First-principles data

According to RPBE, hcp Er (remark: 4f moments left out) has a spin moment per Er atom of 0.00 Bohr magnetons. Experiment gives it an ordered moment of 9 μB (hcp, for Er, neutron diffraction).